First-principles data

Within HSE, hydrogen incorporated on the oxygen sublattice (site 4 of 8) in SiO₂ (space group C2/m, No. 12) (1 of 24 replaced) is found to have a theoretical widest DOS gap near the Fermi level E_F of 4.316 eV, a theoretical energy gap between occupied and unoccupied states of 2.291 eV, a total spin moment per cell of 1 Bohr magnetons and a largest on-site spin moment of 0.096 Bohr magnetons. Measurements on undoped SiO2 (phase not stated) find a band gap of 9.1 eV (298 K). Within GGA-PBEsol, arsenic incorporated on the phosphorus sublattice in Pd₂SnP (space group Pnma, No. 62) (1 of 8 replaced) is found to have a substitution energy of 0.16 eV. Within evGW0@r2SCAN, K substituting for Cs in Cs2CoS2F (space group P-3m1) (1 in 8) is found to have a theoretical widest DOS gap near the Fermi level E_F of 2.033 eV and a theoretical energy gap between occupied and unoccupied states of 2.033 eV. In4AlAs4Sb (space group Cm) was studied in DFT-LDA, where its theoretical bandgap energy equals 0.00 eV. Sr₂CaAg₂Al₇ (space group C2/m, No. 12) was studied in r²SCAN, where its electronic DOS in a window of about ±0.4 eV centered on the Fermi energy equals 0.380 states/eV per atom. Within mBEEF, the (100) surface of TiTa2NbC4 (space group I-4m2) (11.0 Å film) (remark: doubtful: it includes the strain energy of another functional's geometry) is found to have a surface energy σ of 1.53 J/m^2. Within r²SCAN, Zr₃N₂ (11-20) (space group R3m, No. 160) (d_slab = 4.8 Å) is found to have a work function Φ of 3.24 eV. Within r2SCAN+D3(BJ)-ATM, ordered ZnS₀.₂Se₀.₄Te₀.₄ (space group I-4m2, No. 119) is found to have a theoretical widest DOS gap near the Fermi level E_F of 1.642 eV and a theoretical energy gap between occupied and unoccupied states of 1.642 eV. Within PET-OMAD-S (machine-learned potential), GaAl₃N₃As (11-20) (space group P3m1, No. 156) (d_slab = 8.2 Å) is found to have a surface energy σ of 0.80 J/m^2. Neutral antisite iron on the zinc sublattice (next to 4 Ni and 8 Zn) in FeNiZn₂ (space group P4mm, No. 99) (32 atoms/cell) was studied in GGA-PBEsol (remark: doubtful), where its total spin moment per cell equals 23.53 Bohr magnetons. Within HSEsol, Se substituting for C (next to 3 Hf and 3 Ti) in TiHf2C2N (space group P3m1) (1 in 8) is found to have an electronic DOS in a window of about ±0.4 eV centered on the Fermi energy of 0.219 states/eV per atom. Within r²SCAN, Cd4SnS4Se (space group R3m) is found to have an electronic DOS in a window of about ±0.4 eV centered on the Fermi energy of 0.074 states/eV per atom. Within r²SCAN, germanium incorporated on the aluminum sublattice (site 4 of 4) in InAl₂P₃ (space group P3m1, No. 156) (1 of 16 replaced) (remark: doubtful: the moment doesn't fit the electron count, so bands are partly filled on this k-mesh) is found to have a total spin moment per cell of 0.556 Bohr magnetons and a largest on-site spin moment of 0.088 Bohr magnetons. O substituting for N (site 1 of 2) in Zr4N3 (space group P-1) (1 in 12) was studied in r2SCAN+D3(BJ)-ATM, where its substitution energy equals -1.45 eV. Within GGA-PBEsol, ordered TaW₀.₅Mo₁.₅N₂ (110) (space group P4mm, No. 99) (d_slab = 8.5 Å) is found to have a surface energy σ of 2.26 J/m^2. La2Sc3 (space group R-3m) was studied in GGA-PBEsol, where its electronic DOS in a window of about ±0.4 eV centered on the Fermi energy equals 1.363 states/eV per atom.